Computed values

With PBEsol, we obtain for monoclinic (P21/c) Hf0.5Zr0.5O2 with Cr on 12.5% of the cation sites and compensating vacancies on 3.12% of the O sites (stress-free, one quasi-random Hf14Zr14Cr4O62 cell) a mean static dielectric constant at fixed strain of 18.9, a smallest principal static relative permittivity, strain-clamped of 15.9, a middle principal static relative permittivity at fixed strain of 19.4 and a highest principal static relative permittivity at constant strain of 21.4.
With PBEsol, we obtain for iron-doped HfO2 in the polar Pca2_1 phase, Fe on 6.25% of cation sites with compensating V_O on 1.56% of O sites (stress-free, one quasi-random Hf30Fe2O63 cell) a mean static dielectric constant at fixed strain of 23.9, a static relative permittivity εr along the long axis a at constant strain of 20.6, a constant-strain static dielectric constant, b-axis component of 25.3 and a static relative permittivity εr along the polar c-axis at constant strain of 25.8.
Calculations on tetragonal P42/nmc Hf0.5Zr0.5O2 co-doped with La on 3.12% of cation sites and F on 1.56% of anion sites (stress-free, one quasi-random Zr16Hf15LaO63F cell) with r2SCAN+rVV10 (remark: this method missed its lab check; functionals disagree widely) yield a mean static dielectric constant at fixed strain of 62.2, a smallest principal static relative permittivity, strain-clamped of 18.6, a middle principal static relative permittivity at fixed strain of 79.9 and a highest principal static relative permittivity at constant strain of 88.1.
Calculations on Mo:HfO2, monoclinic P21/c, with Mo on 6.25% and compensating vacancies on 3.12% of the cation sites (stress-free, one quasi-random Hf29Mo2O64 cell) with HSE06 yield a mean static dielectric constant at fixed strain of 18.2, a smallest principal static relative permittivity, strain-clamped of 16.2, a middle principal static relative permittivity at fixed strain of 18.8 and a highest principal static relative permittivity at constant strain of 19.6.
Calculations on Sr-site-substituted SrTiO3 in the perovskite structure (1 Ba per 4 f.u.) ((001) film at -3% biaxial strain, space group Cmm2, pseudocubic axes a ≤ b, single domain at 0 K and fixed strain) with r2SCAN+rVV10 with PBEsol's Born charges and ε∞ (remark: this method missed its lab check; for one orientation of the dopants; the cell is polar, so this may be a frozen ferroelectric's response; omits the quantum motion that keeps real SrTiO3 non-polar) yield a ⟨εs⟩ of 58.0, an out-of-plane ε(0) of 34.7, a static relative permittivity along the a axis of 63.8, a b-axis static k value of 75.5 and a static permittivity parallel to the c axis of 34.7.
With PBEsol, we obtain for Al-substituted rutile TiO2 (8-f.u. supercell, 2 Al_Ti, 1 oxygen vacancy) (lowest arrangement found, (101) film at -2% biaxial strain, space group P1, the ideal rutile cell's axes, single domain at 0 K and fixed strain) (remark: the same calculation in r2SCAN+rVV10 missed its lab check; undoped rutile TiO2 comes out much too soft) a ⟨εs⟩ of 43.6, an out-of-plane ε(0) of 64.2, a static relative permittivity along the a axis of 31.8, a b-axis static k value of 30.7 and a static permittivity parallel to the c axis of 68.2.
With HSE06, we obtain for tetragonal (P42/nmc) HfO2 with Ga on 12.5% of the cation sites and Ta on 12.5% of the cation sites (stress-free, one quasi-random Hf24Ga4Ta4O64 cell) (remark: the same calculation in r2SCAN+rVV10 missed its lab check; the tetragonal cell is distorted, and is tetragonal only on average; the cell is held, and may deform if free; functionals disagree widely) a mean static dielectric constant at fixed strain of 35.9, a smallest principal static relative permittivity, strain-clamped of 17.3, a middle principal static relative permittivity at fixed strain of 39.8 and a highest principal static relative permittivity at constant strain of 50.6.
With HSE06, we obtain for Cd-doped, O-deficient tetragonal ZrO2 (P42/nmc) with Cd on 6.25% of cation sites and compensating vacancies on 3.12% of O sites (stress-free, one quasi-random Zr30Cd2O62 cell) (remark: the same calculation in r2SCAN+rVV10 missed its lab check; the tetragonal cell is distorted, and is tetragonal only on average) a mean static dielectric constant at fixed strain of 39.1, a smallest principal static relative permittivity, strain-clamped of 23.9, a middle principal static relative permittivity at fixed strain of 35.7 and a highest principal static relative permittivity at constant strain of 57.7.
Calculations on Be-doped rock-salt MgO (4 Be replacing Mg in 16 formula units) (one quasi-random cell, (111) film at -2% biaxial strain, space group P1, pseudocubic axes a ≤ b ≤ c, single domain at 0 K and fixed strain) with LDA (remark: the same calculation in r2SCAN+rVV10 missed its lab check; for one orientation of the dopants; r2SCAN+rVV10 misses the rise in permittivity seen in real (Be,Mg)O films) yield a ⟨εs⟩ of 9.84, an out-of-plane ε(0) of 10.4, a static relative permittivity along the a axis of 10.0, a b-axis static k value of 9.45 and a static permittivity parallel to the c axis of 10.1.
Calculations on magnesium-doped HfO2 in the polar Pca2_1 phase, Mg on 3.12% of cation sites with compensating V_O on 1.56% of O sites ((001) film at -3% biaxial strain, one quasi-random Hf31MgO63 cell) with r2SCAN (remark: not checked against measurements) yield a mean static dielectric constant at fixed strain of 19.5, a through-thickness static dielectric constant at fixed strain of 21.5, an average high-frequency dielectric constant ε∞ of 4.67, a static relative permittivity εr along the long axis a at constant strain of 17.1, a constant-strain static dielectric constant, b-axis component of 19.9 and a static relative permittivity εr along the polar c-axis at constant strain of 21.5.
Calculations on nonstoichiometric perovskite CaTiO3 missing 1 Ca and 1 O per 8-formula-unit supercell (lowest arrangement found, stress-free, space group P1, pseudocubic axes a ≤ b ≤ c, single domain at 0 K and fixed strain) with PBEsol (remark: the same calculation in r2SCAN+rVV10 missed its lab check; functionals disagree over twofold along one direction; functionals give different space groups; the cell is polar, so this may be a frozen ferroelectric's response; r2SCAN+rVV10 overestimates undoped CaTiO3's permittivity) yield a ⟨εs⟩ of 73.5, a static relative permittivity along the a axis of 74.3, a b-axis static k value of 46.6 and a static permittivity parallel to the c axis of 99.7.
With r2SCAN, we obtain for polar orthorhombic (Pca21) HfO2 ((101) film at +1% biaxial strain) (remark: not checked against measurements) a mean static dielectric constant at fixed strain of 22.6, a through-thickness static dielectric constant at fixed strain of 20.7, an average high-frequency dielectric constant ε∞ of 4.71, a static relative permittivity εr along the long axis a at constant strain of 19.6, a constant-strain static dielectric constant, b-axis component of 25.4 and a static relative permittivity εr along the polar c-axis at constant strain of 22.8.
With r2SCAN+rVV10 with PBEsol's Born charges and ε∞, we obtain for Ti-site-substituted CaTiO3 in the perovskite structure (3 Sn per 8 f.u.) (one quasi-random cell, stress-free, space group P1, pseudocubic axes a ≤ b ≤ c, single domain at 0 K and fixed strain) (remark: this method missed its lab check; the cell is polar, so this may be a frozen ferroelectric's response; r2SCAN+rVV10 overestimates undoped CaTiO3's permittivity) a ⟨εs⟩ of 80.7, a static relative permittivity along the a axis of 81.3, a b-axis static k value of 124 and a static permittivity parallel to the c axis of 36.3.
With HSE06, we obtain for ZrO2 in the tetragonal P42/nmc phase with 6.25% lanthanum and 6.25% tantalum substitution on the cation sublattice (stress-free, one quasi-random Zr28La2Ta2O64 cell) (remark: the same calculation in r2SCAN+rVV10 missed its lab check) a mean static dielectric constant at fixed strain of 49.6, a smallest principal static relative permittivity, strain-clamped of 20.4, a middle principal static relative permittivity at fixed strain of 58.8 and a highest principal static relative permittivity at constant strain of 69.5.
Calculations on Hf0.5Zr0.5O2 in the tetragonal P42/nmc phase with 6.25% aluminum and 6.25% tantalum substitution on the cation sublattice (stress-free, one quasi-random Hf14Zr14Al2Ta2O64 cell) with HSE06 (remark: the same calculation in r2SCAN+rVV10 missed its lab check; the tetragonal cell is distorted, and is tetragonal only on average; functionals disagree widely) yield a mean static dielectric constant at fixed strain of 23.0, a smallest principal static relative permittivity, strain-clamped of 16.6, a middle principal static relative permittivity at fixed strain of 25.3 and a highest principal static relative permittivity at constant strain of 26.9.
Calculations on HfO2 in the polar orthorhombic Pca2_1 structure doped with Sn at 6.25% of cation sites and containing uncompensated O vacancies at 1.56% of O sites (stress-free, one quasi-random Hf30Sn2O63 cell) with LDA (remark: not checked against measurements) yield a mean static dielectric constant at fixed strain of 21.6, an average high-frequency dielectric constant ε∞ of 5.27, a static relative permittivity εr along the long axis a at constant strain of 19.4, a constant-strain static dielectric constant, b-axis component of 23.3 and a static relative permittivity εr along the polar c-axis at constant strain of 22.1.